Relaxed structures from a DFT study of N on O's site next to a vacancy of Y in Y2O3 (Ia-3)

They can include metastable forms, forms that only their symmetry keeps from distorting, and reference structures, such as a clean host or a free molecule. Many lattices were held, and may come from another functional. Learned potentials proposed many of the starting structures, and made any amorphous part.

A supercell with the defect (1 N, 47 O and 31 Y atoms, charge +1, net moment 1 μB), relaxed in r2SCAN:
79
Lattice="0 10.6089 0 0 0 -10.6089 -10.6089 0 0" pbc="T T T"
Y -5.373 0.01 -10.588
Y -0.075 0.029 -10.578
Y -2.659 2.359 -10.605
Y -10.534 5.29 -10.597
Y -2.701 7.681 -10.552
Y -7.945 8.235 -10.602
O -3.807 3.921 -9.567
O -6.821 1.367 -9.539
O -9.101 6.679 -9.547
O -1.534 9.262 -9.482
O -1.07 1.515 -9.257
O -9.569 3.816 -9.262
O -4.267 6.805 -9.251
O -6.383 9.085 -9.256
O -1.379 6.364 -9.179
O -9.251 9.562 -9.174
O -3.945 1.055 -9.128
O -6.68 4.253 -9.134
Y -5.315 2.655 -8.288
Y -0.004 7.954 -8.297
Y -2.985 5.284 -7.983
Y -7.603 10.575 -7.959
Y -2.354 0.021 -7.916
Y -8.291 5.301 -7.934
Y -0.007 2.695 -7.627
Y -5.358 7.931 -7.623
O -9.214 1.047 -6.854
O -1.386 4.245 -6.837
O -6.698 6.329 -6.785
O -3.952 9.534 -6.814
O -6.327 1.465 -6.669
O -4.254 3.801 -6.684
O -9.588 6.817 -6.716
O -1.059 9.116 -6.584
O -9.11 3.899 -6.393
O -3.854 6.662 -6.424
O -6.776 9.217 -6.363
O -1.465 1.37 -6.338
Y -10.444 0.027 -5.442
Y -2.697 8.144 -5.397
Y -7.93 2.341 -5.322
Y -2.631 2.996 -5.309
Y -5.315 5.298 -5.317
Y -10.608 5.364 -5.275
Y -5.294 10.576 -5.31
Y -8.028 7.593 -5.243
O -1.657 6.577 -4.378
O -9.025 9.369 -4.39
O -6.749 3.897 -4.273
O -3.78 1.352 -4.231
O -9.573 1.518 -3.967
O -9.053 6.087 -3.995
O -1.047 3.797 -3.929
O -6.272 6.823 -3.922
O -4.037 9.107 -3.887
O -6.673 1.02 -3.803
O -3.914 4.259 -3.799
Y -5.302 2.658 -3.015
Y -8.313 10.594 -2.751
Y -7.595 5.295 -2.676
Y -2.314 5.331 -2.743
Y -3.084 0.06 -2.526
Y -10.595 2.68 -2.336
Y -5.286 7.944 -2.304
N -0.513 8.422 -1.729
O -1.386 1.048 -1.557
O -9.201 4.23 -1.483
O -3.833 6.399 -1.478
O -6.782 9.524 -1.507
O -4.271 1.478 -1.369
O -6.315 3.769 -1.371
O -9.856 8.829 -1.373
O -0.758 7.14 -1.328
O -9.14 1.292 -1.058
O -1.475 4.014 -1.052
O -6.75 6.672 -1.037
O -3.886 9.267 -0.989
Y -7.949 2.966 -0.014
Y -5.288 5.287 -0.014

A supercell with the defect (1 N, 47 O and 31 Y atoms, charge +1, net moment 1 μB), relaxed in HSE06:
79
Lattice="0 10.6089 0 0 0 -10.6089 -10.6089 0 0" pbc="T T T"
Y -5.374 0.008 -10.585
Y -0.079 0.027 -10.578
Y -2.66 2.355 -10.601
Y -10.535 5.286 -10.592
Y -7.942 8.233 -10.596
Y -2.706 7.679 -10.547
O -3.811 3.921 -9.567
O -6.819 1.367 -9.542
O -9.102 6.674 -9.544
O -1.536 9.261 -9.477
O -1.069 1.512 -9.259
O -9.567 3.818 -9.261
O -4.268 6.8 -9.251
O -6.382 9.088 -9.255
O -1.382 6.364 -9.175
O -9.251 9.559 -9.172
O -3.944 1.056 -9.127
O -6.681 4.25 -9.137
Y -5.316 2.655 -8.293
Y -0.003 7.951 -8.301
Y -2.991 5.282 -7.982
Y -7.599 10.577 -7.962
Y -2.348 0.02 -7.914
Y -8.292 5.301 -7.932
Y -0.007 2.698 -7.627
Y -5.356 7.932 -7.62
O -9.209 1.051 -6.858
O -1.389 4.242 -6.839
O -6.697 6.333 -6.786
O -3.947 9.534 -6.814
O -6.332 1.467 -6.672
O -4.255 3.802 -6.686
O -9.584 6.817 -6.716
O -1.059 9.119 -6.582
O -9.113 3.899 -6.397
O -3.86 6.663 -6.425
O -6.763 9.221 -6.369
O -1.458 1.37 -6.34
Y -10.429 0.03 -5.453
Y -2.7 8.142 -5.401
Y -7.929 2.345 -5.325
Y -2.63 2.997 -5.313
Y -5.318 5.3 -5.319
Y -10.606 5.367 -5.274
Y -5.291 10.581 -5.318
Y -8.025 7.593 -5.245
O -1.662 6.573 -4.382
O -9.012 9.379 -4.398
O -6.745 3.897 -4.271
O -3.786 1.357 -4.231
O -9.57 1.518 -3.971
O -9.04 6.081 -4.01
O -1.052 3.797 -3.931
O -6.274 6.823 -3.922
O -4.029 9.112 -3.891
O -6.671 1.027 -3.808
O -3.916 4.258 -3.805
Y -5.305 2.662 -3.017
Y -2.319 5.323 -2.753
Y -8.305 10.604 -2.761
Y -7.596 5.296 -2.679
Y -3.101 0.068 -2.522
Y -10.599 2.678 -2.334
Y -5.288 7.941 -2.302
N -0.5 8.414 -1.689
O -1.396 1.047 -1.556
O -9.206 4.23 -1.481
O -3.83 6.398 -1.478
O -6.79 9.523 -1.504
O -4.275 1.479 -1.365
O -6.325 3.771 -1.373
O -0.757 7.147 -1.303
O -9.856 8.806 -1.345
O -9.152 1.294 -1.064
O -1.472 4.009 -1.055
O -6.744 6.672 -1.039
O -3.897 9.265 -0.994
Y -7.952 2.97 -0.015
Y -5.29 5.285 -0.014

A supercell with the defect (1 N, 47 O and 31 Y atoms, charge +1, net moment 1 μB), relaxed in PBEsol:
79
Lattice="0 10.6089 0 0 0 -10.6089 -10.6089 0 0" pbc="T T T"
Y -5.37 0.009 -10.586
Y -0.089 0.013 -10.588
Y -2.658 2.351 -10.601
Y -10.534 5.286 -10.593
Y -7.935 8.237 -10.592
Y -2.705 7.681 -10.543
O -3.815 3.919 -9.569
O -6.814 1.368 -9.541
O -9.107 6.679 -9.541
O -1.533 9.255 -9.46
O -1.07 1.502 -9.26
O -9.568 3.822 -9.264
O -4.268 6.796 -9.252
O -6.379 9.094 -9.253
O -1.383 6.363 -9.174
O -9.252 9.555 -9.174
O -3.941 1.058 -9.131
O -6.684 4.249 -9.144
Y -5.316 2.654 -8.298
Y -0.003 7.95 -8.297
Y -2.993 5.28 -7.986
Y -7.597 10.577 -7.964
Y -2.346 0.018 -7.91
Y -8.297 5.299 -7.935
Y -0.009 2.693 -7.629
Y -5.356 7.932 -7.619
O -9.207 1.052 -6.853
O -1.393 4.234 -6.837
O -6.699 6.332 -6.785
O -3.948 9.53 -6.81
O -6.333 1.464 -6.674
O -4.255 3.806 -6.691
O -9.584 6.806 -6.714
O -1.061 9.118 -6.576
O -9.12 3.895 -6.403
O -3.86 6.663 -6.43
O -6.764 9.218 -6.375
O -1.454 1.371 -6.341
Y -10.427 0.029 -5.45
Y -2.704 8.143 -5.398
Y -7.931 2.34 -5.327
Y -2.632 2.995 -5.318
Y -5.319 5.297 -5.323
Y -0.002 5.359 -5.278
Y -5.296 10.577 -5.318
Y -8.024 7.584 -5.248
O -1.665 6.564 -4.378
O -8.999 9.379 -4.4
O -6.746 3.897 -4.275
O -3.796 1.359 -4.232
O -9.57 1.515 -3.969
O -9.041 6.073 -4.016
O -1.057 3.793 -3.932
O -6.274 6.814 -3.921
O -4.04 9.115 -3.892
O -6.676 1.028 -3.815
O -3.919 4.253 -3.814
Y -5.309 2.659 -3.024
Y -2.33 5.312 -2.756
Y -8.304 10.603 -2.756
Y -7.59 5.294 -2.68
Y -3.1 0.072 -2.524
Y -10.599 2.678 -2.329
Y -5.286 7.942 -2.3
N -0.489 8.457 -1.648
O -1.401 1.058 -1.549
O -9.203 4.229 -1.48
O -3.83 6.403 -1.475
O -6.778 9.524 -1.498
O -4.276 1.478 -1.368
O -6.324 3.774 -1.377
O -9.806 8.827 -1.371
O -0.74 7.173 -1.284
O -9.156 1.294 -1.064
O -1.471 4.014 -1.056
O -6.743 6.673 -1.04
O -3.889 9.267 -0.995
Y -7.952 2.97 -0.018
Y -5.29 5.285 -0.016

A supercell with the defect (1 N, 47 O and 31 Y atoms, charge +1, net moment 1 μB), relaxed in RPBE:
79
Lattice="0 10.6089 0 0 0 -10.6089 -10.6089 0 0" pbc="T T T"
Y -5.369 0.009 -10.59
Y -0.075 0.027 -10.582
Y -10.532 5.287 -10.597
Y -2.701 7.677 -10.552
Y -7.944 8.236 -10.604
O -3.801 3.922 -9.574
O -6.825 1.362 -9.542
O -9.096 6.677 -9.55
O -1.539 9.262 -9.482
O -1.062 1.521 -9.264
O -9.575 3.808 -9.265
O -4.272 6.809 -9.253
O -6.378 9.077 -9.259
O -1.375 6.36 -9.172
O -9.253 9.564 -9.17
O -3.945 1.051 -9.124
O -6.678 4.256 -9.126
Y -5.315 2.654 -8.288
Y -0.003 7.955 -8.294
Y -2.983 5.282 -7.984
Y -7.603 10.572 -7.958
Y -2.354 0.021 -7.914
Y -8.29 5.301 -7.931
Y -0.009 2.695 -7.624
Y -5.357 7.931 -7.62
O -9.222 1.035 -6.855
O -1.383 4.251 -6.84
O -6.694 6.325 -6.79
O -3.953 9.539 -6.821
O -6.325 1.472 -6.665
O -4.259 3.795 -6.681
O -9.587 6.823 -6.707
O -1.053 9.108 -6.576
O -9.106 3.9 -6.388
O -3.842 6.66 -6.419
O -6.781 9.22 -6.355
O -1.475 1.367 -6.329
Y -10.451 0.023 -5.432
Y -2.689 8.145 -5.39
Y -7.932 2.339 -5.321
Y -2.631 2.997 -5.308
Y -5.317 5.3 -5.317
Y -10.606 5.373 -5.265
Y -5.292 10.575 -5.309
Y -8.035 7.599 -5.233
O -1.644 6.591 -4.363
O -9.042 9.36 -4.377
O -6.759 3.901 -4.275
O -3.771 1.349 -4.238
O -9.579 1.524 -3.967
O -9.071 6.111 -3.965
O -1.043 3.794 -3.931
O -6.271 6.835 -3.927
O -4.033 9.101 -3.889
O -6.671 1.014 -3.796
O -3.917 4.266 -3.791
Y -5.302 2.657 -3.015
Y -7.599 5.299 -2.675
Y -2.313 5.335 -2.741
Y -8.315 10.592 -2.749
Y -3.073 0.055 -2.533
Y -10.593 2.681 -2.336
Y -5.285 7.945 -2.306
N -0.513 8.424 -1.774
O -1.374 1.04 -1.577
O -9.202 4.234 -1.489
O -3.84 6.395 -1.483
O -6.776 9.526 -1.513
O -4.265 1.479 -1.372
O -6.312 3.758 -1.367
O -0.766 7.137 -1.355
O -9.848 8.83 -1.401
O -9.131 1.288 -1.051
O -1.48 4.017 -1.046
O -6.759 6.668 -1.034
O -3.873 9.269 -0.988
Y -2.656 2.358 0.001
Y -7.949 2.963 -0.014
Y -5.29 5.286 -0.015
